yttrium- and gadolinium-doped Pca2_1 HfO<sub>2</sub> with the two dopants on 3.12% and 3.12% of the cation sites respectively and 1.56% of the O sites vacant for charge compensation, at zero stress, single quasirandom Hf<sub>30</sub>YGdO<sub>63</sub> supercell without domain walls, tensor axes: 1 long axis, 3 along P (P = 0 in fluorite); HSE06 hybrid DFT (remark: not checked against measurements); elastic constant C11 357 GPa; elastic constant C22 400 GPa; elastic constant C33 397 GPa; elastic constant C23 128 GPa; elastic constant C13 105 GPa; elastic constant C12 138 GPa
lutetium-doped Hf<sub>0.5</sub>Zr<sub>0.5</sub>O<sub>2</sub> in the polar Pca2_1 phase, Lu on 6.25% of cation sites with compensating V_O on 1.56% of O sites, single-domain (111) epitaxial film at 0% in-plane biaxial strain, single Hf<sub>15</sub>Zr<sub>15</sub>Lu<sub>2</sub>O<sub>63</sub> SQS, 1 ∥ long axis, 3 ∥ polarization defined relative to the fluorite phase; r2SCAN meta-GGA (remark: not checked against measurements); elastic constant C11 360 GPa; elastic constant C22 389 GPa; elastic constant C33 389 GPa; elastic constant C23 129 GPa; elastic constant C13 109 GPa; elastic constant C12 142 GPa
boron-doped wurtzite Ga<sub>0.75</sub>Sc<sub>0.25</sub>N (4.17% of cation sites), cell and ions relaxed to zero stress, one Ga<sub>34</sub>Sc<sub>12</sub>B<sub>2</sub>N<sub>48</sub> SQS cell, single ferroelectric domain; r2SCAN+rVV10 (remark: not checked against measurements); elastic constant C11 307 GPa; elastic constant C12 146 GPa; elastic constant C13 123 GPa; elastic constant C33 269 GPa; elastic constant C44 84 GPa
wz-AlN:Zn,Ti with 16.7% Zn and 16.7% Ti as percentages of all cation sites, (0001) film, +3% biaxial strain, one Al<sub>32</sub>Zn<sub>8</sub>Ti<sub>8</sub>N<sub>48</sub> SQS, single-domain; r2SCAN+rVV10 (remark: not checked against measurements); elastic constant C11 302 GPa; elastic constant C12 113 GPa; elastic constant C13 116 GPa; elastic constant C33 208 GPa; elastic constant C44 109 GPa
polar orthorhombic Hf<sub>0.5</sub>Zr<sub>0.5</sub>O<sub>2</sub> (space group Pca2₁), single-domain (011) epitaxial film at 0% in-plane biaxial strain, single Hf<sub>16</sub>Zr<sub>16</sub>O<sub>64</sub> SQS, 1 ∥ long axis, 3 ∥ polarization defined relative to the fluorite phase; r2SCAN+rVV10 (remark: not checked against measurements); elastic constant C11 396 GPa; elastic constant C22 404 GPa; elastic constant C33 391 GPa; elastic constant C23 131 GPa; elastic constant C13 116 GPa; elastic constant C12 154 GPa
wz-AlN:Ca,Hf with 8.33% Ca and 8.33% Hf as percentages of all cation sites, (0001) film, +1% biaxial strain, one Al<sub>40</sub>Ca<sub>4</sub>Hf<sub>4</sub>N<sub>48</sub> SQS, single-domain; DFT-LDA (remark: not checked against measurements); elastic constant C11 313 GPa; elastic constant C12 134 GPa; elastic constant C13 121 GPa; elastic constant C33 251 GPa; elastic constant C44 102 GPa
wurtzite Ga0.75Sc0.25N with In on 12.5% of the cation sites, stress-free, one quasi-random Ga30Sc12In6N48 cell, single domain; r2SCAN meta-GGA (remark: not checked against measurements); elastic constant C11 282 GPa; elastic constant C12 133 GPa; elastic constant C13 115 GPa; elastic constant C33 253 GPa; elastic constant C44 75 GPa
polar orthorhombic HfO<sub>2</sub> (space group Pca2₁), monodomain (111) film at a biaxial strain of +2%, Voigt axes set with 1 on the long axis and 3 on the polarization vector counted from the fluorite structure; r2SCAN+rVV10 (remark: not checked against measurements); elastic constant C11 330 GPa; elastic constant C22 400 GPa; elastic constant C33 395 GPa; elastic constant C23 119 GPa; elastic constant C13 86 GPa; elastic constant C12 117 GPa
gadolinium- and germanium-doped Pca2_1 Hf<sub>0.5</sub>Zr<sub>0.5</sub>O<sub>2</sub> with the two dopants on 12.5% and 6.25% of the cation sites respectively and 3.12% of the O sites vacant for charge compensation, at zero stress, single quasirandom Hf<sub>13</sub>Zr<sub>13</sub>Gd<sub>4</sub>Ge<sub>2</sub>O<sub>62</sub> supercell without domain walls, tensor axes: 1 long axis, 3 along P (P = 0 in fluorite); DFT-LDA (remark: not checked against measurements); elastic constant C11 330 GPa; elastic constant C22 366 GPa; elastic constant C33 363 GPa; elastic constant C23 129 GPa; elastic constant C13 121 GPa; elastic constant C12 141 GPa
Mo-doped polar orthorhombic (Pca2_1) ZrO<sub>2</sub> with Mo on 6.25% of the cation sites and compensating vacancies on 3.12% of the cation sites, at zero stress, single quasirandom Zr<sub>29</sub>Mo<sub>2</sub>O<sub>64</sub> supercell without domain walls, tensor axes: 1 long axis, 3 along P (P = 0 in fluorite); HSE06 hybrid DFT (remark: not checked against measurements); elastic constant C11 237 GPa; elastic constant C22 323 GPa; elastic constant C33 323 GPa; elastic constant C23 96 GPa; elastic constant C13 52 GPa; elastic constant C12 78 GPa
wz-Al<sub>0.75</sub>Sc<sub>0.25</sub>N alloyed with P at an anion fraction of 8.33%, cell and ions relaxed to zero stress, one Al<sub>36</sub>Sc<sub>12</sub>P<sub>4</sub>N<sub>44</sub> SQS cell, single ferroelectric domain; HSE06 hybrid DFT (remark: not checked against measurements); elastic constant C11 311 GPa; elastic constant C12 148 GPa; elastic constant C13 111 GPa; elastic constant C33 246 GPa; elastic constant C44 99 GPa
wz-Al<sub>0.67</sub>Sc<sub>0.33</sub>N:Mg,Hf with 2.08% Mg and 2.08% Hf as percentages of all cation sites, cell and ions relaxed to zero stress, one Al<sub>30</sub>Sc<sub>16</sub>HfMgN<sub>48</sub> SQS cell, single ferroelectric domain; r2SCAN meta-GGA (remark: not checked against measurements); elastic constant C11 305 GPa; elastic constant C12 147 GPa; elastic constant C13 131 GPa; elastic constant C33 203 GPa; elastic constant C44 102 GPa
wurtzite AlN with B on 8.33% of the cation sites and Y on 8.33% of the cation sites, stress-free, one quasi-random Al40B4Y4N48 cell, single domain; r2SCAN meta-GGA (remark: not checked against measurements); elastic constant C11 334 GPa; elastic constant C12 128 GPa; elastic constant C13 118 GPa; elastic constant C33 326 GPa; elastic constant C44 103 GPa
wz-GaN:Zn,Hf with 16.7% Zn and 16.7% Hf as percentages of all cation sites, (0001) film, -2% biaxial strain, one Ga<sub>32</sub>Zn<sub>8</sub>Hf<sub>8</sub>N<sub>48</sub> SQS, single-domain; DFT (PBEsol) (remark: not checked against measurements); elastic constant C11 302 GPa; elastic constant C12 149 GPa; elastic constant C13 120 GPa; elastic constant C33 309 GPa; elastic constant C44 66 GPa
Y-doped wurtzite AlN (8.33% of cations replaced), dopants in full columns along [0001], Al<sub>44</sub>Y<sub>4</sub>N<sub>48</sub> supercell, zero stress, monodomain; HSE06 hybrid DFT (remark: not checked against measurements); elastic constant C11 361 GPa; elastic constant C12 142 GPa; elastic constant C13 111 GPa; elastic constant C33 351 GPa; elastic constant C44 109 GPa
wz-AlN:Mg,Si with 16.7% Mg and 16.7% Si as percentages of all cation sites, (0001) film, -3% biaxial strain, one Al<sub>32</sub>Mg<sub>8</sub>Si<sub>8</sub>N<sub>48</sub> SQS, single-domain; r2SCAN+rVV10 (remark: not checked against measurements); elastic constant C11 432 GPa; elastic constant C12 178 GPa; elastic constant C13 110 GPa; elastic constant C33 429 GPa; elastic constant C44 100 GPa
orthorhombic Pca2₁ HfO<sub>2</sub> with Zr on 75% of cation sites, the dopants ordered in consecutive neighbouring cation planes perpendicular to the polar phase's b axis, cell and ions relaxed to zero stress, Zr<sub>24</sub>Hf<sub>8</sub>O<sub>64</sub> cell, single-domain state, 1 along the long axis, 3 along P measured from the fluorite phase; r2SCAN+rVV10 (remark: not checked against measurements); elastic constant C11 388 GPa; elastic constant C22 397 GPa; elastic constant C33 383 GPa; elastic constant C23 128 GPa; elastic constant C13 114 GPa; elastic constant C12 151 GPa
gadolinium-doped wurtzite AlN (16.7% of cation sites), (0001) film, -2% biaxial strain, one Al<sub>40</sub>Gd<sub>8</sub>N<sub>48</sub> SQS, single-domain; r2SCAN+rVV10 (remark: not checked against measurements); elastic constant C11 335 GPa; elastic constant C12 158 GPa; elastic constant C13 121 GPa; elastic constant C33 337 GPa; elastic constant C44 81 GPa
gallium-doped wurtzite Al<sub>0.75</sub>Sc<sub>0.25</sub>N (8.33% of cation sites), (0001) film, +1% biaxial strain, one Al<sub>32</sub>Sc<sub>12</sub>Ga<sub>4</sub>N<sub>48</sub> SQS, single-domain; r2SCAN meta-GGA (remark: not checked against measurements); elastic constant C11 316 GPa; elastic constant C12 135 GPa; elastic constant C13 123 GPa; elastic constant C33 233 GPa; elastic constant C44 109 GPa
wurtzite GaN, (0001) film at -1% biaxial strain, single domain; DFT-LDA (remark: not checked against measurements); elastic constant C11 384 GPa; elastic constant C12 154 GPa; elastic constant C13 106 GPa; elastic constant C33 431 GPa; elastic constant C44 95 GPa
gadolinium-doped wurtzite GaN (8.33% of cation sites), (0001) film, -3% biaxial strain, one Ga<sub>44</sub>Gd<sub>4</sub>N<sub>48</sub> SQS, single-domain; r2SCAN+rVV10 (remark: not checked against measurements); elastic constant C11 355 GPa; elastic constant C12 171 GPa; elastic constant C13 125 GPa; elastic constant C33 392 GPa; elastic constant C44 74 GPa
scandium-doped HfO<sub>2</sub> in the polar Pca2_1 phase, Sc on 6.25% of cation sites with compensating V_O on 1.56% of O sites, single-domain (111) epitaxial film at -3% in-plane biaxial strain, single Hf<sub>30</sub>Sc<sub>2</sub>O<sub>63</sub> SQS, 1 ∥ long axis, 3 ∥ polarization defined relative to the fluorite phase; DFT (PBEsol) (remark: not checked against measurements); elastic constant C11 435 GPa; elastic constant C22 407 GPa; elastic constant C33 397 GPa; elastic constant C23 146 GPa; elastic constant C13 152 GPa; elastic constant C12 192 GPa
Hf<sub>0.5</sub>Zr<sub>0.5</sub>O<sub>2</sub> (Pca2₁) doped with Ti at 6.25% of the cation sublattice, single-domain (111) epitaxial film at +3% in-plane biaxial strain, single Hf<sub>15</sub>Zr<sub>15</sub>Ti<sub>2</sub>O<sub>64</sub> SQS, 1 ∥ long axis, 3 ∥ polarization defined relative to the fluorite phase; r2SCAN+rVV10 (remark: not checked against measurements; linear only in small strains); elastic constant C11 29 GPa; elastic constant C22 233 GPa; elastic constant C33 300 GPa; elastic constant C23 20 GPa; elastic constant C13 -62 GPa; elastic constant C12 -80 GPa
wz-GaN:Li,Hf with 12.5% Li and 25% Hf as percentages of all cation sites, cell and ions relaxed to zero stress, one Ga<sub>30</sub>Hf<sub>12</sub>Li<sub>6</sub>N<sub>48</sub> SQS cell, single ferroelectric domain; HSE06 hybrid DFT (remark: not checked against measurements); elastic constant C11 260 GPa; elastic constant C12 118 GPa; elastic constant C13 105 GPa; elastic constant C33 155 GPa; elastic constant C44 79 GPa